r2SCAN+rVV10 run on glassy Zr0.74Si0.26O2 (remark: a learned potential made the glass; this method failed its lab check; its conductivities tend to be low) finished: kAF (T = 100 K) = 0.443 W/(m·K), kAF (T = 150 K) = 0.617 W/(m·K), kAF (T = 200 K) = 0.739 W/(m·K), kAF (T = 250 K) = 0.826 W/(m·K), kAF (T = 400 K) = 0.967 W/(m·K), kAF (T = 500 K) = 1.01 W/(m·K)
r2SCAN+rVV10 run on glassy Sb–Se (60 at.% Sb and 40 at.% Se) (remark: a learned potential made the glass; this method failed its lab check; its conductivities tend to be low) finished: kAF (T = 100 K) = 0.166 W/(m·K), kAF (T = 150 K) = 0.175 W/(m·K), kAF (T = 200 K) = 0.178 W/(m·K), kAF (T = 250 K) = 0.180 W/(m·K), kAF (T = 400 K) = 0.182 W/(m·K), kAF (T = 500 K) = 0.182 W/(m·K)
r2SCAN+rVV10 run on glassy Si0.52Ge0.34Al0.14O1.93 (remark: a learned potential made the glass; this method failed its lab check; its conductivities tend to be low) finished: kAF (T = 100 K) = 0.413 W/(m·K), kAF (T = 150 K) = 0.547 W/(m·K), kAF (T = 200 K) = 0.632 W/(m·K), kAF (T = 250 K) = 0.692 W/(m·K), kAF (T = 400 K) = 0.796 W/(m·K), kAF (T = 500 K) = 0.834 W/(m·K)
r2SCAN+rVV10 run on amorphous Ti85Hf15 oxide (remark: a learned potential made the glass; this method failed its lab check; its conductivities tend to be low) finished: kAF (T = 600 K) = 1.30 W/(m·K)
r2SCAN+rVV10 run on glassy In0.06Se0.67S0.27 (remark: a learned potential made the glass; this method failed its lab check; its conductivities tend to be low) finished: kAF (T = 100 K) = 0.122 W/(m·K), kAF (T = 150 K) = 0.127 W/(m·K), kAF (T = 200 K) = 0.129 W/(m·K), kAF (T = 250 K) = 0.130 W/(m·K), kAF (T = 400 K) = 0.131 W/(m·K), kAF (T = 500 K) = 0.131 W/(m·K)
r2SCAN+rVV10 run on glassy Ge0.28Te0.72 (remark: a learned potential made the glass; this method failed its lab check; its conductivities tend to be low) finished: kAF (T = 100 K) = 0.126 W/(m·K), kAF (T = 150 K) = 0.130 W/(m·K), kAF (T = 200 K) = 0.132 W/(m·K), kAF (T = 250 K) = 0.132 W/(m·K), kAF (T = 400 K) = 0.133 W/(m·K), kAF (T = 500 K) = 0.134 W/(m·K)
r2SCAN+rVV10 run on glassy Sn0.64Ga0.2Si0.16O1.9 (remark: a learned potential made the glass; this method failed its lab check; its conductivities tend to be low) finished: kAF (T = 100 K) = 0.402 W/(m·K), kAF (T = 150 K) = 0.537 W/(m·K), kAF (T = 200 K) = 0.628 W/(m·K), kAF (T = 250 K) = 0.691 W/(m·K), kAF (T = 400 K) = 0.791 W/(m·K), kAF (T = 500 K) = 0.822 W/(m·K)
r2SCAN+rVV10 run on glassy Ge0.15As0.18Se0.67 (remark: a learned potential made the glass; this method failed its lab check; its conductivities tend to be low) finished: kAF (T = 100 K) = 0.126 W/(m·K), kAF (T = 150 K) = 0.134 W/(m·K), kAF (T = 200 K) = 0.138 W/(m·K), kAF (T = 250 K) = 0.140 W/(m·K), kAF (T = 400 K) = 0.142 W/(m·K), kAF (T = 500 K) = 0.143 W/(m·K)
r2SCAN+rVV10 run on glassy As0.09Sb0.19Te0.65Se0.07 (remark: a learned potential made the glass; this method failed its lab check; its conductivities tend to be low) finished: kAF (T = 100 K) = 0.140 W/(m·K), kAF (T = 150 K) = 0.145 W/(m·K), kAF (T = 200 K) = 0.146 W/(m·K), kAF (T = 250 K) = 0.147 W/(m·K), kAF (T = 400 K) = 0.148 W/(m·K), kAF (T = 500 K) = 0.149 W/(m·K)
r2SCAN+rVV10 run on amorphous Ge27Si24Se26Te23 (remark: a learned potential made the glass; this method failed its lab check; its conductivities tend to be low) finished: kAF (T = 100 K) = 0.147 W/(m·K), kAF (T = 150 K) = 0.157 W/(m·K), kAF (T = 200 K) = 0.162 W/(m·K), kAF (T = 250 K) = 0.164 W/(m·K), kAF (T = 400 K) = 0.167 W/(m·K), kAF (T = 500 K) = 0.168 W/(m·K)
r2SCAN+rVV10 run on amorphous As39Se55S6 (remark: a learned potential made the glass; this method failed its lab check; its conductivities tend to be low) finished: kAF (T = 600 K) = 0.157 W/(m·K)
r2SCAN+rVV10 run on amorphous Mg50Si50 oxide (remark: a learned potential made the glass; this method failed its lab check; its conductivities tend to be low) finished: kAF (T = 100 K) = 0.507 W/(m·K), kAF (T = 150 K) = 0.734 W/(m·K), kAF (T = 200 K) = 0.889 W/(m·K), kAF (T = 250 K) = 0.996 W/(m·K), kAF (T = 400 K) = 1.17 W/(m·K), kAF (T = 500 K) = 1.23 W/(m·K)
r2SCAN+rVV10 run on glassy silicon barium oxynitride (Ba/(Si+Ba) = 0.1, N/(N+O) = 0.55) (remark: a learned potential made the glass; this method failed its lab check; its conductivities tend to be low) finished: kAF (T = 600 K) = 1.24 W/(m·K)
r2SCAN+rVV10 run on glassy Ga0.4Sn0.36Zn0.24O1.56 (remark: a learned potential made the glass; this method failed its lab check; its conductivities tend to be low) finished: kAF (T = 600 K) = 0.949 W/(m·K)
r2SCAN+rVV10 run on glassy Hf0.42Al0.25La0.21Zr0.12O1.77 (remark: a learned potential made the glass; this method failed its lab check; its conductivities tend to be low) finished: kAF (T = 100 K) = 0.381 W/(m·K), kAF (T = 150 K) = 0.536 W/(m·K), kAF (T = 200 K) = 0.654 W/(m·K), kAF (T = 250 K) = 0.740 W/(m·K), kAF (T = 400 K) = 0.880 W/(m·K), kAF (T = 500 K) = 0.923 W/(m·K)
r2SCAN+rVV10 run on amorphous Ta52Zn19Ti17Ge12 oxide (remark: a learned potential made the glass; this method failed its lab check; its conductivities tend to be low) finished: kAF (T = 100 K) = 0.377 W/(m·K), kAF (T = 150 K) = 0.513 W/(m·K), kAF (T = 200 K) = 0.612 W/(m·K), kAF (T = 250 K) = 0.684 W/(m·K), kAF (T = 400 K) = 0.807 W/(m·K), kAF (T = 500 K) = 0.847 W/(m·K)
r2SCAN+rVV10 run on amorphous Nb69Ti31 oxide (remark: a learned potential made the glass; this method failed its lab check; its conductivities tend to be low) finished: kAF (T = 600 K) = 1.00 W/(m·K)
r2SCAN+rVV10 run on glassy Ge0.13As0.15Se0.72 (remark: a learned potential made the glass; this method failed its lab check; its conductivities tend to be low) finished: kAF (T = 600 K) = 0.137 W/(m·K)
r2SCAN+rVV10 run on glassy Ge0.34Te0.37Se0.29 (remark: a learned potential made the glass; this method failed its lab check; its conductivities tend to be low) finished: kAF (T = 600 K) = 0.143 W/(m·K)
r2SCAN+rVV10 run on glassy ZrHfOx (Zr:Hf = 79:21) (remark: a learned potential made the glass; this method failed its lab check; its conductivities tend to be low) finished: kAF (T = 100 K) = 0.463 W/(m·K), kAF (T = 150 K) = 0.663 W/(m·K), kAF (T = 200 K) = 0.808 W/(m·K), kAF (T = 250 K) = 0.909 W/(m·K), kAF (T = 400 K) = 1.07 W/(m·K), kAF (T = 500 K) = 1.11 W/(m·K)
r2SCAN+rVV10 run on glassy Si-H (11 at.% H, balance Si, density 2.263 g/cm³) (remark: a learned potential made the glass; this method failed its lab check; its conductivities tend to be low) finished: kAF (T = 600 K) = 0.756 W/(m·K)
r2SCAN+rVV10 run on glassy Ge0.12Si0.15Se0.73 (remark: a learned potential made the glass; this method failed its lab check; its conductivities tend to be low) finished: kAF (T = 600 K) = 0.141 W/(m·K)
r2SCAN+rVV10 run on amorphous Zn79Si21 oxide (remark: a learned potential made the glass; this method failed its lab check; its conductivities tend to be low) finished: kAF (T = 600 K) = 0.754 W/(m·K)
r2SCAN+rVV10 run on glassy Ge0.33Se0.3S0.37 (remark: a learned potential made the glass; this method failed its lab check; its conductivities tend to be low) finished: kAF (T = 100 K) = 0.146 W/(m·K), kAF (T = 150 K) = 0.161 W/(m·K), kAF (T = 200 K) = 0.168 W/(m·K), kAF (T = 250 K) = 0.172 W/(m·K), kAF (T = 400 K) = 0.178 W/(m·K), kAF (T = 500 K) = 0.179 W/(m·K)
r2SCAN+rVV10 run on glassy aluminum silicon oxynitride (Si/(Al+Si) = 0.12, N/(N+O) = 0.16) (remark: a learned potential made the glass; this method failed its lab check; its conductivities tend to be low) finished: kAF (T = 100 K) = 0.538 W/(m·K), kAF (T = 150 K) = 0.857 W/(m·K), kAF (T = 200 K) = 1.10 W/(m·K), kAF (T = 250 K) = 1.29 W/(m·K), kAF (T = 400 K) = 1.60 W/(m·K), kAF (T = 500 K) = 1.70 W/(m·K)
r2SCAN+rVV10 run on amorphous Zr58Ta30Si12 oxide (remark: a learned potential made the glass; this method failed its lab check; its conductivities tend to be low) finished: kAF (T = 100 K) = 0.423 W/(m·K), kAF (T = 150 K) = 0.593 W/(m·K), kAF (T = 200 K) = 0.718 W/(m·K), kAF (T = 250 K) = 0.809 W/(m·K), kAF (T = 400 K) = 0.959 W/(m·K), kAF (T = 500 K) = 1.01 W/(m·K)
r2SCAN+rVV10 run on glassy Zr0.69Nb0.21Ge0.05Te0.05O2.105 (remark: a learned potential made the glass; this method failed its lab check; its conductivities tend to be low) finished: kAF (T = 600 K) = 1.11 W/(m·K)
r2SCAN+rVV10 run on amorphous Sb60As8S32 (remark: a learned potential made the glass; this method failed its lab check; its conductivities tend to be low) finished: kAF (T = 600 K) = 0.172 W/(m·K)
r2SCAN+rVV10 run on amorphous Zr50Ti33W17 oxide (remark: a learned potential made the glass; this method failed its lab check; its conductivities tend to be low) finished: kAF (T = 600 K) = 1.12 W/(m·K)
r2SCAN+rVV10 run on amorphous Al–Zn–In–O (17.2 at.% Al, 14.6 at.% Zn, 11.2 at.% In and 57.1 at.% O) (remark: a learned potential made the glass; this method failed its lab check; its conductivities tend to be low) finished: kAF (T = 100 K) = 0.423 W/(m·K), kAF (T = 150 K) = 0.578 W/(m·K), kAF (T = 200 K) = 0.690 W/(m·K), kAF (T = 250 K) = 0.769 W/(m·K), kAF (T = 400 K) = 0.897 W/(m·K), kAF (T = 500 K) = 0.936 W/(m·K)
r2SCAN+rVV10 run on amorphous Ge44Nb32Si24 oxide (remark: a learned potential made the glass; the cells have voids; this method failed its lab check; its conductivities tend to be low) finished: kAF (T = 600 K) = 0.701 W/(m·K)
r2SCAN+rVV10 run on amorphous Si77B18H5 at 2.435 g/cm³ (remark: a learned potential made the glass; this method failed its lab check; its conductivities tend to be low) finished: kAF (T = 600 K) = 0.792 W/(m·K)